According to PBEsol, a neutral Sn vacancy (site 2 of 6) in Sn3Ge2 (Cm) (30-atom cell) has an avg. 1NN radial relaxation around the defect (+ outward, − inward) of -0.628 Å and a maximum host-atom displacement Δr_max of 0.671 Å. According to r2SCAN, the neutral Bi_Ba defect (site 2 of 2) in Ba2BiSbO4Cl2 (Amm2) (cell size N_atoms = 30) has an avg. 1NN radial relaxation around the defect (+ outward, − inward) of -0.018 Å and a maximum host-atom displacement Δr_max of 0.111 Å. According to PBEsol, the neutral P_Ga defect (site 2 of 3) in Ga3Al2P5 (Cm) (cell size N_atoms = 30) has an avg. 1NN radial relaxation around the defect (+ outward, − inward) of 0.023 Å and a maximum host-atom displacement Δr_max of 0.131 Å. At the PBEsol level, the neutral V_K defect (next to 4 K and 4 Sb) in cubic potassium antimonide (cell size N_atoms = 32) shows an avg. 1NN radial relaxation around the defect (+ outward, − inward) of -0.535 Å and a maximum host-atom displacement Δr_max of 1.117 Å. At the PBE level, the neutral Mo_Hf defect in HfZrMo4 (F-43m) (cell size N_atoms = 24) shows an avg. 1NN radial relaxation around the defect (+ outward, − inward) of -0.015 Å and a maximum host-atom displacement Δr_max of 0.018 Å. According to PBEsol, the neutral V_Li defect in LiSr4Mg (I422) (cell size N_atoms = 24) has an avg. 1NN radial relaxation around the defect (+ outward, − inward) of 0.008 Å and a maximum host-atom displacement Δr_max of 0.205 Å. According to PBEsol, the neutral V_Ga defect (next to 2 As and 2 P) in Ga3PAsSb (Imm2) (cell size N_atoms = 30) has an avg. 1NN radial relaxation around the defect (+ outward, − inward) of -0.212 Å and a maximum host-atom displacement Δr_max of 0.324 Å. According to PBE, the neutral V_Zr defect (site 1 of 3) in HfZr5N6 (P-6m2) (cell size N_atoms = 36) has an avg. 1NN radial relaxation around the defect (+ outward, − inward) of 0.125 Å and a maximum host-atom displacement Δr_max of 0.141 Å. At the r2SCAN level, the neutral V_Mo defect (site 1 of 2) in TaWMo2N4 (P2/m) (cell size N_atoms = 32) shows an avg. 1NN radial relaxation around the defect (+ outward, − inward) of -0.004 Å and a maximum host-atom displacement Δr_max of 0.108 Å. According to PBEsol, the neutral In_Sc defect in ScInN2 (R-3m) (in-plane biaxial strain of +1.6%, (0001) orientation (pseudocubic {111}), 28-atom simulation cell) has an avg. 1NN radial relaxation around the defect (+ outward, − inward) of 0.045 Å and a maximum host-atom displacement Δr_max of 0.051 Å. At the r2SCAN level, the neutral Mg_Si defect in chalcopyrite magnesium silicon arsenide (cell size N_atoms = 32) shows an avg. 1NN radial relaxation around the defect (+ outward, − inward) of 0.200 Å and a maximum host-atom displacement Δr_max of 0.209 Å. At the PBE level, the neutral V_Si defect in FeB-type titanium monosilicide (cell size N_atoms = 32) shows an avg. 1NN radial relaxation around the defect (+ outward, − inward) of -0.022 Å and a maximum host-atom displacement Δr_max of 0.131 Å. At the LDA level, the neutral In_Al defect (site 2 of 2) in InGaAlAs3 (Cm) (cell size N_atoms = 36) shows an avg. 1NN radial relaxation around the defect (+ outward, − inward) of 0.129 Å and a maximum host-atom displacement Δr_max of 0.140 Å. At the PBEsol level, the neutral V_Li defect (3-fold site) in Li8CeO6 (R-3) (cell size N_atoms = 30) shows an avg. 1NN radial relaxation around the defect (+ outward, − inward) of 0.186 Å and a maximum host-atom displacement Δr_max of 0.198 Å. At the PBE level, the neutral Rh_P defect in antifluorite dirhodium phosphide (cell size N_atoms = 24) shows an avg. 1NN radial relaxation around the defect (+ outward, − inward) of 0.110 Å and a maximum host-atom displacement Δr_max of 0.110 Å. According to rev-vdW-DF2, a neutral Mo vacancy in WMoSe2Te2 (P3m1) (24-atom cell) has an avg. 1NN radial relaxation around the defect (+ outward, − inward) of -0.071 Å and a maximum host-atom displacement Δr_max of 0.133 Å. According to PBEsol, a neutral O vacancy in Zr4Al2CO (P-3m1) (32-atom cell) has an avg. 1NN radial relaxation around the defect (+ outward, − inward) of 0.014 Å and a maximum host-atom displacement Δr_max of 0.027 Å. According to PBEsol, the neutral V_As defect (site 2 of 2) in NbMoAs2 (P-3m1) (cell size N_atoms = 32) has an avg. 1NN radial relaxation around the defect (+ outward, − inward) of 0.032 Å and a maximum host-atom displacement Δr_max of 0.084 Å. At the PBE level, the neutral Vac_Li defect in Li2ZnVO4 (P-6m2) (cell size N_atoms = 32) shows an avg. 1NN radial relaxation around the defect (+ outward, − inward) of 0.077 Å and a maximum host-atom displacement Δr_max of 0.232 Å. According to r2SCAN, the neutral V_In defect (site 2 of 2) in In2GaAl2P5 (Cm) (cell size N_atoms = 30) has an avg. 1NN radial relaxation around the defect (+ outward, − inward) of -0.212 Å and a maximum host-atom displacement Δr_max of 0.332 Å. According to PBE, the neutral V_F defect (1-fold site) in YAgF4 (R-3m) (cell size N_atoms = 24) has an avg. 1NN radial relaxation around the defect (+ outward, − inward) of 0.352 Å and a maximum host-atom displacement Δr_max of 0.970 Å. According to PBEsol, a neutral Cr vacancy (6-fold site) in CuCrOS (Pm) (32-atom cell) has an avg. 1NN radial relaxation around the defect (+ outward, − inward) of 0.170 Å and a maximum host-atom displacement Δr_max of 0.415 Å. According to PBEsol, the neutral Ga_P defect (next to 4 Al) in GaAl4P5 (Imm2) (cell size N_atoms = 30) has an avg. 1NN radial relaxation around the defect (+ outward, − inward) of 0.103 Å and a maximum host-atom displacement Δr_max of 0.127 Å. According to PBEsol, a neutral Zr vacancy in HfZr (P-6m2) (36-atom cell) has an avg. 1NN radial relaxation around the defect (+ outward, − inward) of -0.025 Å and a maximum host-atom displacement Δr_max of 0.046 Å. At the PBE level, the neutral Pb_Nb defect in Nb6PbSn (Pm-3) (cell size N_atoms = 32) shows an avg. 1NN radial relaxation around the defect (+ outward, − inward) of 0.073 Å and a maximum host-atom displacement Δr_max of 0.160 Å. At the PBEsol level, a neutral Cu vacancy in AgCuGa2Se4 (I-4) (32-atom cell) shows an avg. 1NN radial relaxation around the defect (+ outward, − inward) of -0.123 Å and a maximum host-atom displacement Δr_max of 0.148 Å. According to PBE, a neutral Mo-on-Si antisite in MoGeSi (I4mm) (27-atom cell) has an avg. 1NN radial relaxation around the defect (+ outward, − inward) of 0.009 Å and a maximum host-atom displacement Δr_max of 0.021 Å. At the PBE level, the neutral Ge_Si defect in Mg4SiGe (R-3m) (in-plane biaxial strain of +1.6%, (0001) orientation (pseudocubic {111}), 24-atom simulation cell) shows an avg. 1NN radial relaxation around the defect (+ outward, − inward) of 0.009 Å and a maximum host-atom displacement Δr_max of 0.010 Å. At the r2SCAN level, the neutral V_Pd defect in delta-Pd2Al3 (cell size N_atoms = 30) shows an avg. 1NN radial relaxation around the defect (+ outward, − inward) of -0.030 Å and a maximum host-atom displacement Δr_max of 0.081 Å. According to PBEsol, a neutral Fe-on-Mn antisite in MnFeNi6 (Fm-3m) (32-atom cell) has an avg. 1NN radial relaxation around the defect (+ outward, − inward) of -0.014 Å and a maximum host-atom displacement Δr_max of 0.014 Å. According to PBEsol, the neutral V_Ta defect (next to 12 Co, 3 Nb and 1 Ti) in TiTa2NbCo8 (P3m1) (cell size N_atoms = 36) has an avg. 1NN radial relaxation around the defect (+ outward, − inward) of -0.039 Å and a maximum host-atom displacement Δr_max of 0.326 Å. According to rev-vdW-DF2, the neutral Ni_P defect in NiPO3 (C2/m) (cell size N_atoms = 30) (remark: not the ground state) has an avg. 1NN radial relaxation around the defect (+ outward, − inward) of -0.182 Å and a maximum host-atom displacement Δr_max of 0.884 Å.